Crystal; Functional; Length of the newly formed W–C bond in the first product [Å]; Mayer bond order of the new W-C bond in the first product; Hirshfeld partial charge on the W atom of the first product [e]; Interatomic distance R(Ga-Cl) of the newly created bond in the second product [Å]; Ga–Cl Mayer bond order in the second product (new bond); Hirshfeld partial charge q(Ga) in the second product [e]
the gas-phase ligand exchange WOCl4 + Ga(CH3)3 → WO(CH3)Cl3 + Ga(CH3)2Cl; ωB97X-D3(BJ); 2.14; 1.02; 0.69; 2.17; 1.04; 0.53